Calculations on a substitutional Lu atom (site 2 of 2) in 4H hexagonal Ag (on 1 of 36 sublattice sites) with PBEsol (remark: doubtful) yield a density of states within about 0.4 eV of the Fermi level of 0.278 states/eV per atom.

With OFR2, we obtain for an Al dopant on a Mg site (next to 3 Ca, 1 Mg and 12 Zn) in CaMg₃Zn₈ [No. 8] (on 1 of 9 sublattice sites) a density of states within about 0.4 eV of the Fermi level of 0.305 states/eV per atom.

Calculations on TaMn2Si [Fm-3m] with PBEsol yield a density of states within about 0.4 eV of the Fermi level of 0.849 states/eV per atom, a spin polarisation near the Fermi level of -41.64 % and a largest spin moment on one atom of 0.530 μB.

Calculations on an Al dopant on a Fe site (site 3 of 3) in Fe₃Co₅Pd₂ [No. 156] (doped with 16.7% aluminum) with r²SCAN yield a density of states within about 0.4 eV of the Fermi level of 0.889 states/eV per atom, a spin polarisation near the Fermi level of -67.40 %, a net spin moment of the cell of 33.63 μB and a largest spin moment on one atom of 3.045 μB.

Calculations on a neutral N vacancy (next to 3 Mo and 3 W) in TaW₄MoN₆ [No. 187] (supercell size: 48 atoms) with r²SCAN yield a density of states within about 0.4 eV of the Fermi level of 0.427 states/eV per atom.

Calculations on AuSb₃Se₃ [No. 11] with HISS yield a density of states within about 0.4 eV of the Fermi level of 0.263 states/eV per atom.

With HSE06, we obtain for TaNbCo5Ni [P4/mmm] a density of states within about 0.4 eV of the Fermi level of 0.435 states/eV per atom.

With PBEsol, we obtain for a neutral Mg vacancy (next to 5 Al, 8 Mg and 1 Sr) in SrMg₇Al₅ [No. 8] (supercell size: 26 atoms) a density of states within about 0.4 eV of the Fermi level of 0.421 states/eV per atom.

With HSEsol, we obtain for a neutral S interstitial in CoNi5S8 [I-4m2] (28-atom cell) a density of states within about 0.4 eV of the Fermi level of 0.358 states/eV per atom.

With MS1, we obtain for Ba₄SrSn₃O₁₂ [No. 229] a density of states within about 0.4 eV of the Fermi level of 0.781 states/eV per atom.

With PBEsol, we obtain for CaPt₃P [No. 6] a density of states within about 0.4 eV of the Fermi level of 0.443 states/eV per atom.

Calculations on a neutral Tc vacancy (6-fold site) in Tc2P3 [C2/m] (30-atom cell) with r²SCAN+rVV10 yield a density of states within about 0.4 eV of the Fermi level of 0.326 states/eV per atom.

Calculations on a Fe dopant on a Ru site in RuCo₂Ni [No. 187] (on 1 of 9 sublattice sites) with N12 yield a density of states within about 0.4 eV of the Fermi level of 1.394 states/eV per atom, a spin polarisation near the Fermi level of -29.54 % and a largest spin moment on one atom of 2.092 μB.

With HSE06, we obtain for a neutral Fe vacancy in MnFeHfSi₂ [No. 119] (supercell size: 25 atoms) a density of states within about 0.4 eV of the Fermi level of 0.287 states/eV per atom, a spin polarisation near the Fermi level of -16.02 %, a net spin moment of the cell of 25.84 μB and a largest spin moment on one atom of 3.424 μB.

With r²SCAN, we obtain for a N dopant on an As site (6-fold site) in WAs₂ [No. 12] (on 1 of 24 sublattice sites) a density of states within about 0.4 eV of the Fermi level of 0.383 states/eV per atom.

Calculations on Fe substituting for Al (9-fold site) in CoAgAl3 [P3m1] (1 in 27) with vdW-DF yield a density of states within about 0.4 eV of the Fermi level of 0.339 states/eV per atom, a spin polarisation near the Fermi level of -7.28 %, a net spin moment of the cell of 3.688 μB and a largest spin moment on one atom of 2.758 μB.

With HSE06, we obtain for a La dopant on a Sr site (14-fold site) in Sr₅As₃ [No. 193] (on 1 of 30 sublattice sites) a density of states within about 0.4 eV of the Fermi level of 0.195 states/eV per atom.

With vdW-DF2, we obtain for Ru₂B₃ [No. 194] a density of states within about 0.4 eV of the Fermi level of 0.210 states/eV per atom.

With rVV10, we obtain for a Bi dopant on a S site (site 4 of 4) in Ta₂WVS₈ [No. 187] (on 1 of 24 sublattice sites) a density of states within about 0.4 eV of the Fermi level of 0.572 states/eV per atom, a spin polarisation near the Fermi level of -8.08 % and a largest spin moment on one atom of 0.872 μB.

With r²SCAN, we obtain for a Co dopant on a vanadium site in CsCl-type VRu (on 1 of 16 sublattice sites) (remark: doubtful: the cells may be in different spin or electronic states, so their differences needn't come from the stated change) a density of states within about 0.4 eV of the Fermi level of 1.020 states/eV per atom.

Calculations on AuCu₂Zn [No. 123] with r²SCAN-L yield a density of states within about 0.4 eV of the Fermi level of 0.303 states/eV per atom.

Calculations on neutral Nb on the W site (next to 2 Nb, 2 Ta and 4 W) in ordered Ta₀.₆Nb₀.₄W [No. 10] (supercell size: 40 atoms) with HISS yield a density of states within about 0.4 eV of the Fermi level of 0.683 states/eV per atom.

With LDA (VWN), we obtain for anti-ThCr2Si2-type La₂BiO₂ a density of states within about 0.4 eV of the Fermi level of 0.167 states/eV per atom.

Calculations on Ti₂NbSn [No. 123] with r²SCAN+SOC yield a density of states within about 0.4 eV of the Fermi level of 0.831 states/eV per atom.

Calculations on a vanadium dopant on a Cr site (12-fold site) in Cr₂₃C₆ [No. 225] (on 1 of 23 sublattice sites) with r²SCAN+rVV10 yield a density of states within about 0.4 eV of the Fermi level of 0.778 states/eV per atom.

With WC, we obtain for a neutral H interstitial in TaSi₂C₃ [No. 119] (supercell size: 30 atoms) a density of states within about 0.4 eV of the Fermi level of 0.297 states/eV per atom.

With LDA, we obtain for ZrSn₃Te₇S [No. 6] a density of states within about 0.4 eV of the Fermi level of 0.580 states/eV per atom.

With HSE06, we obtain for LaRh₂PtB [No. 10] a density of states within about 0.4 eV of the Fermi level of 0.155 states/eV per atom.

With r²SCAN, we obtain for a W dopant on a Nb site (14-fold site) in Nb₈V [No. 139] (doped with 6.25% tungsten) a density of states within about 0.4 eV of the Fermi level of 1.326 states/eV per atom.

With BEEF-vdW, we obtain for La5Nb2O12 [C2/m] a density of states within about 0.4 eV of the Fermi level of 0.114 states/eV per atom.

With TASK, we obtain for YPd₂Si₂ [No. 139] a density of states within about 0.4 eV of the Fermi level of 0.425 states/eV per atom.

Calculations on an Al dopant on a Si site in CoPdSi [No. 129] (on 1 of 8 sublattice sites) with PBEsol yield a density of states within about 0.4 eV of the Fermi level of 0.905 states/eV per atom, a spin polarisation near the Fermi level of -26.03 %, a net spin moment of the cell of 2.465 μB and a largest spin moment on one atom of 0.433 μB.